Simulation summary

Within harmonic transition-state theory on optB88-vdW//rev-vdW-DF2, the reaction Ru(CH2CHCH2)2(cod)* → Ru(CH2CHCH2)2* + cod* on Ru(0001) precovered with 7.5 O per nm² (1.59 nm² cell, cod: 1,5-cyclooctadiene) (remark: the same calculation in rev-vdW-DF2 missed its lab check on clean surfaces' barriers; may be too fast, as any rise to the separated fragments isn't counted) is found to have a log10 kf(200 °C) in s⁻¹ of -3.1, a log10 kf(300 °C) in s⁻¹ of -0.2, a log10 kf(400 °C) in s⁻¹ of 1.8 and a log₁₀ of the reaction probability per gas-surface collision at 300 °C, without blocking by the layer of -3.4. Within PBEsol on HSE06 geometries, Al-site Y adjacent to Al-site Y (Y_Al–Y_Al) in 2H-aluminum nitride (charge -1, spin 1/2, about Cs symmetry, nucleus: Al with 4 N at 1.82 to 1.91 Å, 3.13 Å from the atom with the most spin, mean of 2 alike) is found to have a ²⁷Al quadrupolar coupling constant of 4.52 MHz and a Voronoi atomic spin population ρ of 0.008 electrons. Within rev-vdW-DF2, the reaction HfCp2Cl2* → Hf(cyclo[CCHCHCHCH])CpCl2* + H* on Si-terminated HfSi(210) (axes b < c < a) (remark: this method missed its lab check) is found to have a forward barrier Ea,fwd, referenced to the adsorbed reactant of 0.74 eV and an apparent activation energy relative to the gas-phase reactant of -1.21 eV. Within PBE0-D3(BJ)//ωB97X-D3(BJ), the gas-phase dissociative ionization e⁻ + V(NtBu)Br3 → V(NtBu)Br2 + Br⁺ + 2 e⁻ (remark: not checked against measurements; the double hybrid and the other functionals disagree) is found to have a thermodynamic energy threshold E_thr at 0 K of 14.58 eV. Within LAK with a full core hole on r2SCAN geometries, an O atom (of a hydroxyl; neighbours Ga at 1.87 Å (which has 4 O), In at 2.25 Å (6 O); H at 0.971 Å; 0.97 Å from the defect) at interstitial H (charge +1; as a hydroxyl; nearest metals Ga at 2.3 Å, In at 2.8 Å, Ga at 3.0 Å, Zn at 3.1 Å and Ga at 3.2 Å) in amorphous InGaZnO_x (In/Ga/Zn molar ratio 1/4/1) (broadening width 1 eV, energies corrected to reproduce the experimental peak in ZnO) (remark: not checked against measurements; a learned potential made the glass; includes a lasting rearrangement of the glass) is found to have an O K-edge XAS peak cross-section (1st of 2 peaks) of 1.64 Mb and a peak absorption cross section at the oxygen K edge (2nd peak out of 2) of 1.04 Mb. Hf0.5Zr0.5O2 (Pca2₁) doped with Sn at 6.25% of the cation sublattice (in-plane lattice fixed to the polar phase's (001) plane at 0% biaxial strain, most stable orientation of this phase, one Hf15Zr15Sn2O64 special quasirandom structure) was studied in DFT-LDA (remark: not checked against measurements), where its pseudocubic short-axis length equals 4.996 Å, its pseudocubic lattice parameter bpc, with apc ≤ bpc ≤ cpc equals 5.016 Å and its max(apc, bpc, cpc) equals 5.201 Å. A Si vacancy (charge +1; spin moment 1 μB; 5.3 Å into the 4H-SiC from the interface; nearest its centre are C at 0.5 Å, C at 1.7 Å and C at 1.7 Å) in a stack of SiO2/4H-SiC(11-20) interface was studied in PBEsol on HSE06 geometries (remark: atoms' shifts narrowly missed their lab check; one small model of the interface; atoms move off their sites), where its C 1s ΔBE due to the defect (initial state, single atom, r = 0.5 Å from the defect centre) equals 2.59 eV, its initial-state contribution to the defect-induced C 1s binding-energy shift ΔEB, averaged over 2 atoms 1.7 Å from the defect center (algebraically lower of 2 distinct shifts at that distance) equals 1.07 eV, its defect-induced chemical shift of the carbon 1s binding energy (initial state, one atom, higher-valued of 2 environments at 1.7 Å from the defect centre) equals 1.13 eV, its initial-state Si 2p binding-energy shift caused by the defect, mean over 3 atoms 3.0 Å from the defect's centre, the 3rd highest in value of 3 sorts there equals 0.38 eV, its defect-induced Si 2p BE shift without final-state effects (one atom 3.0 Å from the defect center, 2nd highest signed value of the 3 site types there) equals 0.45 eV and its initial-state contribution to the defect-induced Si 2p binding-energy shift ΔEB of an individual atom 3.0 Å from the defect center (algebraically largest of 3 distinct shifts at that distance) equals 0.60 eV. Within DLPNO-CCSD(T)/CBS//B3LYP-D4 plus ωB97M-V/SMD solvation, the Si–O bond-breaking reaction between H2O and the organosilicate low-k model compound Si(CH3)2F-OSiH3 in the aqueous phase (alt. to lowest path found, associative mechanism, pure H₂O, 3 additional explicit H₂O) (remark: this method missed its lab check) is found to have a Gibbs free energy barrier at 25 °C (largest rise from the reactants or any preceding minimum) of 121.1 kJ/mol. the silicon nitride wet-etch step in which aqueous H3O⁺ breaks the Si-N bond of the model cluster SiF3-N(SiH3)2 by acid hydrolysis (1 extra explicit H2O, etchant concentration 1 mol/L, stepwise via adduct) was studied in PBE0-D3(BJ)/SMD//B3LYP-D4 (remark: this method missed its lab check; the change with temperature is unreliable; with so few waters the barrier may be far off; ωB97M-V's Si-N barriers are far below those from measured etch rates), where its log10 of the per-bond transition state theory rate in s⁻¹ at 80 °C in 1 M etchant equals -2.3 and its log10 of the per-bond transition state theory rate in s⁻¹ at 160 °C in 1 M etchant equals -0.9. The reaction O-H* + Zr(NMe2)4 → O-Zr(NMe2)3* + HNMe2 (first ligand exchange) on monoclinic HfO2(-111) surface, hydroxylated to 2.3 terminal OH nm⁻² and 2.3 bridging OH nm⁻², with 2.3 H2O nm⁻² (lateral cell area of 1.31 nm²) was studied in HSE06-D3(BJ)//r2SCAN+rVV10 (remark: not checked against measurements; other bonds change too), where its adsorption energy before reaction (negative if bound) equals -1.63 eV, its overall reaction energy, from separated reactants to separated products equals -2.04 eV and its reaction energy excluding product desorption (separated reactants to adsorbed products) equals -1.79 eV. O-site F adjacent to O-site F (F_O–F_O) in sinoite (disilicon dinitride oxide) (q = -1, S = 1/2, approximate Cs symmetry) was studied in r2SCAN on HSE06 geometries (remark: this charge is never the stable one), where its integrated spin density summed over all F sites equals 0.18 electrons, its integrated spin density summed over all N sites equals 0.20 electrons, its integrated spin density summed over all O sites equals 0.01 electrons and its integrated spin density summed over all Si sites equals 0.61 electrons. The band of the antisymmetric N-H stretch of weakly hydrogen-bonded NH2 bonded to Si (one mode per cell) at the reacting site after the step N-H* + RuCp2 → N-Ru(C5H5)* + CpH on (0001)-oriented β-Si3N4 with 6.0 NH2 and 6.0 NH surface species per nm² (A_cell = 1.5 nm²) was studied in GGA-PBEsol (remark: not checked against measurements; the product may have lower forms), where its infrared band strength per cell for out-of-plane polarisation equals 21 km/mol. Zr-site Nb adjacent to an O vacancy (Nb_Zr–V_O) in monoclinic zirconium dioxide (P2_1/c, no. 14) (charge 0, spin 1/2, on the O site with 4 Zr at a mean 2.21 Å, about C1 symmetry, nucleus: Zr with 7 O at 2.05 to 2.28 Å, 3.41 Å from the atom with the most spin) was studied in HSE06 hybrid DFT (remark: not checked against measurements), where its e²qQ/h (⁹¹Zr) equals -23.6 MHz and its asymmetry parameter η equals 0.28. Within GGA-PBEsol, a single Co adatom on monolayer h-BN under 1.5% of biaxial tension (remark: the same calculation in r2SCAN+rVV10 missed its lab check on barriers; a closer site of lower spin may have been missed) is found to have an activation energy for adatom hopping along the easiest direction of 0.281 eV. Within r2SCAN on HSE06 geometries, substitutional S adjacent to substitutional Sn (S_Si–Sn_Si) in diamond cubic silicon (charge +1, spin 1/2, about C3v symmetry, nucleus: S with 3 Si at 2.41 to 2.42 Å and 1 Sn at 2.65 Å, part of the defect, 2.41 Å from the atom with the most spin) (remark: probably depends on the cell's size) is found to have an e²Qq/h of ³³S of 7.09 MHz and a Voronoi atomic spin population ρ of 0.039 electrons. An ordered monolayer of the thiol C11H22S (R-SH → RS* + ½ H2, R = undec-10-enyl) on bare Ta(110) (3.72 molecules per nm², 2 per cell) was studied in rev-vdW-DF2 (remark: this kind of calculation missed its lab check; such changes were mostly too negative), where its work function change upon coating equals -1.89 eV.